DFT results

| formula | space group | system | functional | remark | result |
|---|---|---|---|---|---|
| m-hafnium(IV) oxide | - | Nb at the Hf position paired with a Hf vacancy defect, charge -3, atom: Nb with 7 O at 1.81 to 2.40 Å, part of the defect | r2SCAN ΔSCF | such values missed their lab check, which had only other elements | ΔE<sub>B</sub>(Nb 3d) relative to Nb_Hf (q = +1) -1.27 eV; Nb 3d BE shift due to initial-state effects, relative to the Nb-on-Hf defect at q = +1 -1.41 eV; final-state contribution to the Nb 3d core-level shift relative to Nb on the Hf site in charge state +1 0.14 eV |
| 2H-tungsten(IV) selenide | P6<sub>3</sub>/mmc, #194 | N at the Se position paired with Nb at the W position, 2H polytype, at the measured lattice, charge 0, atom: Nb with 1 N at 2.02 Å and 5 Se at 2.58 to 2.62 Å, part of the defect | r2SCAN ΔSCF | such values missed their lab check, which had only other elements | ΔE<sub>B</sub>(Nb 3d) relative to Nb_W (q = -1) 0.53 eV; Nb 3d BE shift due to initial-state effects, relative to the Nb-on-W defect at q = -1 0.56 eV; final-state contribution to the Nb 3d core-level shift relative to Nb on the W site in charge state -1 -0.03 eV |